- [Ga(C$_{2}$H$_{3}$O$_{2}$)(H$_{2}$O)$_{5}$]2+ cation in aqueous media, octahedral, singlet, ligand bound by 1 carboxyl O; ligand, in any protonation state: acetate: ωB97M-V/SMD//B3LYP-D4 with no outer waters Ga–O(carboxyl) Wiberg bond index 0.50, lowest Ga–OH2 Wiberg bond index 0.38, maximum Ga–OH₂ Wiberg bond index 0.42